Calculated properties

formula & case & method & remark & result \\
\hline
HF-mediated Si–O bond cleavage of Si(OH)$_3$-OH in water & 2 further explicit waters, etchant at 1 mol/L, associative path & PBE0-D3(BJ)/SMD//B3LYP-D4 & this method missed its lab check & ΔG of the reactant complex vs. separated reactants (25 °C) 19.8 kJ/mol; relative Gibbs free energy of TS1 (Si-F bond forming and 2 H transfers, 25 °C, separated reactants set to zero) 66.6 kJ/mol; Gibbs free energy at 25 °C of adduct intermediate Int1 referenced to the infinitely separated reactants 51.8 kJ/mol; ΔG(IM2) relative to isolated reactants (adduct, T = 25 °C) 25.9 kJ/mol; Gibbs free energy change from the isolated reactants to transition state 3 (silicon–oxygen bond scission) at 25 °C 28.6 kJ/mol; Gibbs free energy change from the separated reactants to the product complex at 25 °C -4.3 kJ/mol \\
O-precovered Ru(0001) (11.8 O per nm²) with adsorbed SiH$_3$ & 1.02 nm² cell & r2SCAN+rVV10//rev-vdW-DF2 & the same calculation in rev-vdW-DF2 missed its lab check on clean surfaces & formation energy w.r.t. SiH$_4$(g) + H$_2$(g) -1.09 eV; ΔΔE_ads vs. clean surface (positive = weaker binding) 1.89 eV \\